Crystal & Symmetry & System & Functional & Result \\
\hline
Sn$_{2}$GaCuO$_{6}$ & R3 & Bi dopant on a Sn site (site 2 of 2), sublattice concentration 1/8 & BEEF-vdW & density of states N(E) averaged over approximately E$_{F}$ ± 0.4 eV 0.472 states/eV per atom \\
InPtCoHf & R3m & neutral In vacancy, periodic cell with 32 atoms & HSE06 & density of states N(E) averaged over approximately E$_{F}$ ± 0.4 eV 0.298 states/eV per atom; spin polarisation in the vicinity of the Fermi level 2.45 %; net spin magnetisation per cell 1.105 μ_B; largest atomic spin magnetic moment 1.903 μ_B \\
Pt$_{7}$Ta & C2/m & neutral Ta antisite on the Pt site (next to 9 Pt and 3 Ta), periodic cell with 32 atoms & HSE06 & density of states N(E) averaged over approximately E$_{F}$ ± 0.4 eV 0.478 states/eV per atom \\
AlZn$_{4}$Au$_{3}$Y$_{2}$ & P-4m2 & Ag dopant on a Zn site (site 3 of 3), sublattice concentration 1/16 & HSE06 & density of states N(E) averaged over approximately E$_{F}$ ± 0.4 eV 0.396 states/eV per atom \\
Mo$_{3}$NbS$_{8}$ & - & neutral Mo vacancy (site 3 of 3) in a sheet, periodic cell with 36 atoms & r2SCAN+rVV10 & density of states N(E) averaged over approximately E$_{F}$ ± 0.4 eV 0.372 states/eV per atom \\
Mo$_{3}$WTa & I4mm & Zr dopant on a W site, sublattice concentration 1/5 & PBEsol & density of states N(E) averaged over approximately E$_{F}$ ± 0.4 eV 0.467 states/eV per atom \\
IrY$_{2}$Si$_{2}$ & C2/m & Rh dopant on an Ir site, sublattice concentration 1/6 & v2-sregTM & density of states N(E) averaged over approximately E$_{F}$ ± 0.4 eV 0.598 states/eV per atom \\
GaRh$_{2}$LaGe & I4mm & - & SCAN+rVV10 & density of states N(E) averaged over approximately E$_{F}$ ± 0.4 eV 0.451 states/eV per atom \\